{"formula": "tetragonal MgCdO2", "sg": "P-4m2, tetragonal", "xc": "SevenNet-0 (machine-learned potential)", "shear modulus (Hill average) [GPa]": 30.02, "Young's modulus (Hill average) [GPa]": 82.03, "elastic constant C11 [GPa]": 155.8, "elastic constant C12 [GPa]": 56.15, "elastic constant C13 [GPa]": 92.73, "elastic constant C33 [GPa]": 125.5}
{"formula": "monoclinic PdNiSiGe", "sg": "P21, monoclinic", "case": "(2,2) superlattice", "xc": "DFT (PBEsol)", "density of states within about 0.4 eV of the Fermi level [states/eV per atom]": 0.312}
{"formula": "GeBiSbS4", "case": "sheet", "xc": "HSE03", "computed band gap [eV]": 0.35}
{"formula": "SnSeTe", "case": "sheet, parallel-stacked bilayer, Te on top of Te", "xc": "revPBE+D3(BJ)", "density of states within about 0.2 eV of the Fermi level [states/eV per atom]": 0.307, "binding energy of the two layers [J/m²]": 0.612}
{"formula": "HfSe2", "case": "sheet, two layers, turned 180°, Se over a hollow", "xc": "PBE+D3(BJ)", "binding energy of the two layers [J/m²]": 0.431}
{"formula": "CdI2", "case": "sheet, two layers, turned 180°, I over a deeper I", "xc": "PBE+D3(BJ)", "binding energy of the two layers [J/m²]": 0.214}
{"formula": "orthorhombic CsCaYTe3", "sg": "Cmcm, orthorhombic", "xc": "MACE-MPA-0 (machine-learned potential)", "shear modulus (Hill average) [GPa]": 8.30, "Young's modulus (Hill average) [GPa]": 21.27, "Poisson's ratio (Hill average)": 0.282, "longitudinal speed of sound in a polycrystal [km/s]": 2.522, "transverse speed of sound in a polycrystal [km/s]": 1.390, "elastic Debye temperature [K]": 133.2}
{"formula": "triclinic ZrTiSi2N4O2", "sg": "P1, triclinic", "case": "(1,1) superlattice", "xc": "GW (G₀W₀@PBE)", "computed band gap [eV]": 4.48}